DFT results

amorphous InGaZnO4 of low density (5.24 g/cm³), O atom (bonded to 1 In and 2 Zn; to 1 In and 3 Zn without the defect; 3.81 Å from the defect) at interstitial H (charge -1; as H on metal; nearest metals In at 1.9 Å, In at 2.1 Å, Ga at 3.1 Å, Zn at 3.3 Å and Zn at 3.5 Å) | r2SCAN (remark: not checked against measurements; a learned potential made the glass; usually not the lowest form at this charge; without the cell's charged background, about 0.2 eV higher per unit of positive charge; with the core hole its sign may differ) | initial-state contribution to the O 1s binding energy shift from the average over O atoms in the defect-free film: -0.24 eV | initial-state O 1s core-level shift (CLS) from the same atom's binding energy in the pristine structure: -0.14 eV